{"compound": "Pt2NiZn", "space_group": "I4/mmm", "system": "spins ferromagnetic", "method": "LDA", "magnetic moment per atom [μB/atom]": 0.21}
{"compound": "beta-BFO", "method": "MS-PBEl", "remark": "not the ground state", "magnetic moment per atom [μB/atom]": 1.00, "experimental value": "BiFeO3 (perovskite): saturation moment per atom 0.01 μB (in a saturating field, 5 K, weak ferromagnetism of canted antiferromagnet, epitaxial film, SQUID magnetometry)"}
{"compound": "C₄H₁₂Cl₂CoN₂₀", "space_group": "No. 104", "system": "at 16 GPa", "method": "r2SCAN", "magnetic moment per atom [μB/atom]": 0.03}
{"compound": "MnZn₁₂", "space_group": "No. 204", "system": "on the lattice of MnAl12", "method": "LDA", "magnetic moment per atom [μB/atom]": 0.20}
{"compound": "Fe6SnSi", "space_group": "P4/mmm", "system": "spins alternating (100) planes", "method": "PBEsol", "magnetic moment per atom [μB/atom]": 0.25}
{"compound": "NiGe2F6", "space_group": "C2/m", "method": "HSE06", "magnetic moment per atom [μB/atom]": 0.22}
{"compound": "CoNi₄Al₅", "space_group": "No. 156", "system": "-3.6% biaxial strain in the (0001) plane, other dimensions held", "method": "PBEsol", "magnetic moment per atom [μB/atom]": 0.10}
{"compound": "Mn₂AgAl₃", "space_group": "No. 123", "system": "-4.5% uniaxial strain along [001], other dimensions held", "method": "PBEsol", "magnetic moment per atom [μB/atom]": 0.62}
{"compound": "MgCu₂Zn₃O₆", "space_group": "No. 157", "method": "BLYP", "magnetic moment per atom [μB/atom]": 0.00}
{"compound": "Co₄Si", "space_group": "No. 87", "system": "spins alternating (001) planes", "method": "HSE06", "magnetic moment per atom [μB/atom]": 0.00}
{"compound": "TaCo", "space_group": "No. 221", "system": "-3% biaxial strain in the (001) plane", "method": "PBEsol", "remark": "not the ground state", "magnetic moment per atom [μB/atom]": 0.45}
{"compound": "manganese diselenide", "space_group": "No. 164", "system": "spins parallel", "method": "HSE06", "magnetic moment per atom [μB/atom]": 1.01, "experimental value": "MnSe2 (P-3m1): saturation moment per atom 1.3 μB (monolayer, film, approximate, MBE-grown on GaSe-seeded GaAs)"}